First-principles data

DFT (PBE) predicts that double perovskite TaGaSr2O6 in Fm-3m, no. 225 has a total magnetic moment per atom of 0.0 Bohr magnetons per atom.
r2SCAN+rVV10 predicts that orthorhombic SrBrCl in Pnma, no. 62 has a total magnetic moment per atom of 0.0 Bohr magnetons per atom.
r2SCAN+U gives orthorhombic MnCsF5 in Pnma, no. 62 a total magnetic moment per atom of 0.0 Bohr magnetons per atom.
hybrid DFT (HSE06) predicts that elpasolite LuNaCs2Br6 has a total magnetic moment per atom of 0.0 Bohr magnetons per atom.
r2SCAN+rVV10 predicts that rhombohedral ordered Cs0.5K0.5PaSe3 in R32, no. 155 has a total magnetic moment per atom of 0.0 Bohr magnetons per atom.
r2SCAN+rVV10 gives HfAuAl in F-43m a total magnetic moment per atom of 0.0 Bohr magnetons per atom.
DFT (r2SCAN) gives Rb2Hg3S4 in Ibam a total magnetic moment per atom of 0.0 Bohr magnetons per atom.
vdW-DF-cx gives rhombohedral RuAgO3 in R-3, no. 148 a total magnetic moment per atom of 0.0 Bohr magnetons per atom.
r2SCAN+rVV10 predicts that monoclinic YKSiSe4 in C2/m, no. 12 has a total magnetic moment per atom of 0.0 Bohr magnetons per atom.
r2SCAN+U gives Sr2MnCrO6 in I4/mmm a total magnetic moment per atom of 0.1 Bohr magnetons per atom.
DFT (r2SCAN) gives K2Nb2MoO9 in P-1 a total magnetic moment per atom of 0.0 Bohr magnetons per atom.
DFT (r2SCAN) gives LiCu3Si in P4/nmm a total magnetic moment per atom of 0.0 Bohr magnetons per atom.
DFT (r2SCAN) gives tetragonal SnRu4Mg2Sb in P4/mmm, no. 123 a total magnetic moment per atom of 0.0 Bohr magnetons per atom.
DFT (r2SCAN) gives rhombohedral Be2NiNb in R-3m, no. 166 a total magnetic moment per atom of 0.0 Bohr magnetons per atom.
HSEsol predicts that TlCuZrTe3 in Cmcm has a total magnetic moment per atom of 0.0 Bohr magnetons per atom.
DFT (r2SCAN) predicts that orthorhombic Sn2Mg3Li2 in Ibam, no. 72 has a total magnetic moment per atom of 0.0 Bohr magnetons per atom.
hybrid DFT (HSE06) gives rhombohedral ordered Ba0.5Ca0.5CO3 in R32, no. 155 a total magnetic moment per atom of 0.0 Bohr magnetons per atom.
r2SCAN+D4 predicts that monoclinic P3N4H2Br7 in Cm, no. 8 has a total magnetic moment per atom of 0.0 Bohr magnetons per atom.
DFT (r2SCAN) gives rhombohedral Zn3LaCsTe5 in R3m, no. 160 a total magnetic moment per atom of 0.0 Bohr magnetons per atom.
DFT (PBE) predicts that tetragonal AlAgO2 in I-42d, no. 122 has a total magnetic moment per atom of 0.0 Bohr magnetons per atom.
r2SCAN+U predicts that Tl2CuMnCl6 in P4/mnc has a total magnetic moment per atom of 0.4 Bohr magnetons per atom.
DFT (r2SCAN) predicts that Au2GaAl in P21/m has a total magnetic moment per atom of 0.0 Bohr magnetons per atom.
DFT (r2SCAN) predicts that cubic HgLuF3 in Pm-3m, no. 221 has a total magnetic moment per atom of 0.0 Bohr magnetons per atom.
r2SCAN+U predicts that monoclinic CrFeO4F in C2/c, no. 15 has a total magnetic moment per atom of 0.0 Bohr magnetons per atom.